First-principles data

According to PBEsol, MgSrBaAs2 in #36 (at 2 gigapascals) has a calculated minimum direct energy gap of 0.980 eV.
According to LDA, AgSCO3F3 in #148 has a heat of formation of -1.39 eV/atom.
At the HSE06 level, IrPtLaP2 in #119 shows a near-Fermi-level density of states (DOS, window half-width ≈ 0.2 eV) of 0.542 states/eV per atom, a C11 of 244.0 GPa, a C12 of 133.8 GPa, a C13 of 90.12 GPa, a C33 of 151.5 GPa and a C44 of -15.81 GPa.
At the PBEsol level, SnZn3O in #221 shows a near-Fermi-level density of states (DOS, window half-width ≈ 0.2 eV) of 0.392 states/eV per atom.
At the r2SCAN+SOC level, ordered SnSi1.5Ge0.5C2 in #160 (at 4.5 gigapascals) shows a near-Fermi-level density of states (DOS, window half-width ≈ 0.2 eV) of 0.098 states/eV per atom.
According to PBEsol, CdRb2F2Cl2 in #139 has an ε(0) of 7.2.
At the HSE06 level, AgCuSrGeS3Se in #1 (at 8 gigapascals) (remark: without LO-TO splitting) shows a highest-frequency Γ mode without LO–TO splitting of 439 1/cm.
According to r2SCAN, InZr4Sc in #65 has a V/N of 23.0 Å^3/atom.